compound  system  method  remark  absorption energy (O taken from gaseous H2O minus H2, negative if exothermic) [eV]  energy relative to O on the surface [eV]
O absorbed interstitially just beneath the Ti5Si3(0001) surface with Si/Ti termination  2.1 O atoms/nm², lowest-energy site within 2.15 Å below the surface  r2SCAN+rVV10 on rescaled rev-vdW-DF2 geometries  the same calculation in rev-vdW-DF2 missed its lab check on pure metals; the slab may have a lower magnetic state  -3.61  -0.33